compound & symmetry & method & vacuum work function [eV] \\
\hline
hexagonal In3MgZr5(11-22) surface & P63/mcm, no. 193 & r2SCAN & 3.98 \\